Calculated properties

optB88-vdW//r2SCAN+rVV10 gives methoxo(methyl)bis(methylcyclopentadienyl)hafnium adsorbed on a full inhibitor layer of acetylacetone (enol) (bound by Hacac → C5H7O2* + ½ H2; 2.5 per nm²) on bare (0001) face of ruthenium (1.57 nm² periodic slab model) (remark: not checked against measurements) a molecular adsorption energy (negative if bound) of -1.21 eV.
HSE06-D3(BJ)//r2SCAN+rVV10 gives (1-ethyl-1,4-cyclohexadiene)(ethylbenzene)ruthenium adsorbed on a full inhibitor layer of bis(dimethylamino)dimethylsilane (bound by SiMe2(NMe2)2 + H* → SiC4H12N* + C2H7N; 2.1 per nm²) on amorphous SiO2 with 4.1 OH per nm² (1.45 nm² cell) (remark: not checked against measurements; one patch of a glass that a learned potential made; the slab has a lower form) a molecular adsorption energy (negative if bound) of -0.93 eV.
ωB97M-V//r2SCAN+rVV10 gives methoxo(methyl)bis(methylcyclopentadienyl)hafnium adsorbed on a full inhibitor layer of acetic acid (bound by AcOH + NH2* → C2H3O2* + NH3; 4.3 per nm²) on amorphous Si3N4 surface with 4.3 NH2 nm⁻² and 4.3 NH nm⁻² (1.16 nm² periodic slab model) (remark: not checked against measurements; one patch of a glass that a learned potential made; the slab has a lower form) a molecular adsorption energy (negative if bound) of -0.99 eV.
rev-vdW-DF2//r2SCAN+rVV10 predicts that Ge2H6 adsorbed on bare Si(100), with buckled dimers (p(2×2)) (1.18 nm² cell) (remark: this method missed its lab check on desorption) has a molecular adsorption energy (negative if bound) of -0.67 eV.
r2SCAN+rVV10 predicts that tricarbonyl(cycloheptatriene)molybdenum adsorbed on a full inhibitor layer of bis(dimethylamino)dimethylsilane (bound by SiMe2(NMe2)2 → SiC6H17N2* + ½ H2; 2.0 per nm²), less one molecule per cell, on bare (110) face of molybdenum (1.54 nm² periodic slab model) (remark: not checked against measurements; the adsorbed molecule has taken so much charge that it has all but reacted) has a molecular adsorption energy (negative if bound) of -5.84 eV.
r2SCAN+rVV10 predicts that dicarbonyl(cyclopentadienyl)(ethyl)ruthenium adsorbed on AlN(0001) with 75% of the surface Al atoms bearing NH2 and 25% bearing NH3 (1.00 nm² periodic slab model) (remark: not checked against measurements; the polar slab has an unscreened field) has a molecular adsorption energy (negative if bound) of -0.66 eV.
optB88-vdW//r2SCAN+rVV10 predicts that H2 adsorbed on a full inhibitor layer of 1,2,4-triazole (bound by triazole + OH* → C2H2N3* + H2O; 2.7 per nm²) on amorphous Al2O3 with 7.2 OH/nm² (1.11 nm² periodic slab model) (remark: r2SCAN+rVV10 missed its lab check on layers' densities and losses; one patch of a glass that a learned potential made; the slab has a lower form) has a molecular adsorption energy (negative if bound) of -0.07 eV.
rev-vdW-DF2//r2SCAN+rVV10 gives tetrakis(dimethylamido)hafnium adsorbed on a full inhibitor layer of butanethiol (bound by BuSH → C4H9* + S* + ½ H2; 2.7 per nm²), less one molecule per cell, on bare (110) face of tungsten (1.48 nm² periodic slab model) (remark: not checked against measurements; the inhibitors move aside, over an unknown barrier) a molecular adsorption energy (negative if bound) of -0.96 eV.
optB88-vdW//r2SCAN+rVV10 predicts that MoCl5 adsorbed on a full inhibitor layer of acetylacetone (enol) (bound by Hacac → C5H7O2* + ½ H2; 2.7 per nm²) on bare Cu(111) (1.48 nm² cell) (remark: not checked against measurements; the inhibitors move aside, over an unknown barrier) has a molecular adsorption energy (negative if bound) of -3.10 eV.
r2SCAN+rVV10 gives (cyclopentadienyl)tris(dimethylamido)hafnium adsorbed on a full inhibitor layer of methanethiol (bound by MeSH + OH* → CH3S* + H2O; 3.3 per nm²), less one molecule per cell, on amorphous HfO2 with 6.7 OH/nm² (1.19 nm² periodic slab model) (remark: not checked against measurements; one patch of a glass that a learned potential made) a molecular adsorption energy (negative if bound) of -1.23 eV.
r2SCAN+rVV10 predicts that butanethiol adsorbed on clean NiSi(010) (Pnma setting, b the shortest axis) (1.13 nm² periodic slab model) (remark: not checked against measurements; the slab has a lower form) has a molecular adsorption energy (negative if bound) of -1.36 eV.
HSE06-D3(BJ)//r2SCAN+rVV10 predicts that tricarbonyl(trimethylenemethane)ruthenium adsorbed on a full inhibitor layer of 3-hexyne (bound by hexyne + H* → C6H11*; 2.7 per nm²) on amorphous TiO2 with 4.1 OH/nm² (1.46 nm² periodic slab model) (remark: not checked against measurements; one patch of a glass that a learned potential made) has a molecular adsorption energy (negative if bound) of -0.51 eV.
rev-vdW-DF2//r2SCAN+rVV10 predicts that H2 adsorbed on TiN(111), with a full layer of O in the places of the next N, and H on one O in three, carrying the product of O-H* + RuO4 → O* and (RuO4·H)* (0.93 nm² periodic slab model) (remark: not checked against measurements; a structure isn't fully relaxed; includes a rearrangement of the surface; the adsorbed molecule has a nearly broken bond; the reference surface relaxed to a lower form) has a molecular adsorption energy (negative if bound) of -0.98 eV.